First-principles data

With r²SCAN+U, we obtain for Mn2SrO5 in Cmmm a net moment of 0.00 μB per atom.